Simulation summary

[B2GP-PLYP-D3(BJ)//ωB97X-D3(BJ)] fragmentation of a free ZrCl molecule into Zr⁺ + Cl⁻ by inelastic electron scattering (remark: not checked against measurements; a ground state's spin is unsure; an atom's spin-orbit lowering may be too small): thermochemical threshold energy at 0 K = 7.63 eV
[r2SCAN+rVV10//rev-vdW-DF2] AlH2(N(CH3)3) surface species on Al/Sc-terminated Al3Sc(111) (remark: the same calculation in rev-vdW-DF2 missed its lab check): formation energy (against Al(s), CH4(g), NH3(g) and H2(g)) = 1.30 eV
[r2SCAN+rVV10] thiophene adsorbed on bare Co(0001), coverage 1.19 per nm², intact (remark: at best metastable, as a reacted form is lower in r2SCAN+rVV10): net Bader charge on the adsorbate = -0.51 e, work function change on adsorption = -1.20 eV, magnitude of the adsorbate's Hirshfeld spin moment = 0.31 μB
[PBE0-D3(BJ)/SMD//B3LYP-D4] Ge-H oxidation of GeF3-H by H2O2(aq), 3 further explicit waters, etchant at 1 mol/L, multistep oxidation (remark: this method missed its lab check; in ωB97M-V/SMD it lies below a neighboring minimum, so is no barrier from that side): Gibbs energy of the second transition state relative to the separated reactants (H transfer, 25 °C) = 36.7 kJ/mol
[optB88-vdW//r2SCAN+rVV10] clean iridium (111) surface, (dimethylamino)trimethylsilane adsorbed, 1.02 nm² cell (remark: not checked against measurements): molecular adsorption energy (negative if bound) = -1.17 eV
[r2SCAN+rVV10//rev-vdW-DF2] Ta(HN(CH3)2)(N(CH3)2)2N adsorbed on N-terminated ε-TaN(10-11) (remark: the same calculation in rev-vdW-DF2 missed its lab check): formation energy (against Ta(s), CH4(g), NH3(g) and H2(g)) = 0.70 eV
[PBE0-D3(BJ)//ωB97X-D3(BJ)] gas-phase dissociative electron attachment e⁻ + InF3(PMe3) → InF2(PMe3) + F⁻ (remark: not checked against measurements): thermochemical threshold energy at 0 K = 1.48 eV
[r²SCAN] amorphous In-Ga-Zn oxide (In:Ga:Zn = 1:2:1), In atom (bonded to 6 O; to 5 O without the defect; 2.64 Å from the defect) at an O vacancy holding one H (charge +1; as H on metal; the missing O was bonded to 3 In and 1 Ga; nearest metals In at 1.9 Å, In at 2.5 Å, In at 2.6 Å, Ga at 2.7 Å and Zn at 3.0 Å) (remark: not checked against measurements; a learned potential made the glass; includes a lasting rearrangement of the glass; without the cell's charged background, about 0.2 eV higher per unit of positive charge; with the core hole its sign may differ): initial-state In 1s binding-energy shift (relative to its element's mean in the defect-free film) = 0.49 eV, initial-state In 1s binding-energy shift (relative to the same atom without the defect) = -0.18 eV
[HSE06 (partly with r2SCAN force constants) + T-matrix and Boltzmann transport] hexagonal GaN, Fe_Ga, neutral, 5 unpaired electrons, 1e20 defects/cm³, averaged over directions (remark: the same calculation in r2SCAN missed its lab check; leaves out scattering by the defect's spin or reorientation): lattice thermal conductivity at 300 K (free paths limited by boundaries to 20 nm) = 20.9 W/(m K), lattice thermal conductivity at 300 K (free paths limited by boundaries to 100 nm) = 57.7 W/(m K), lattice thermal conductivity at 300 K (free paths limited by boundaries to 1000 nm) = 131 W/(m K)
[r2SCAN on r2SCAN+rVV10 geometries] bare β-Si3N4(0001), surface N atom (bonded to H and 2 Si; 0.3 Å below the adsorbate-free surface's top heavy atom) beside reacted H2S (split into SH (on Si) and H (on N)), coverage 0.67 per nm² (remark: the surface is metastable, as it has a lower form; other products may be lower): Bader charge of N (ground state) = -1.98 e, Bader charge of N (with the core hole, counting its charge) = -1.56 e
[r²SCAN] Cu (space group Fm-3m, no. 225), free-standing [110] NW (diameter 0.63 nm), 7 atoms per repeat (remark: not checked against measurements): excess energy over the bulk crystal (0 K) = 0.846 eV/atom, excess energy per nominal surface area (0 K) = 1.88 J/m²
[HSE06 ΔSCF] amorphous InGaZnO4 capped with amorphous SiO2 (model no. 2), O atom (bonded to 2 Si at 1.60 to 1.62 Å with an angle of 159°; 2.1 Å from the defect's centre; 2.5 Å into the amorphous SiO2 from the interface) at an O vacancy (charge 0; 0.4 Å into the amorphous SiO2 from the interface) in a stack (remark: atoms' shifts narrowly missed their lab check; one small model of the interface; includes a wider rearrangement of the stack): core-level O 1s binding-energy shift (relative to the same atom without the defect) = -0.76 eV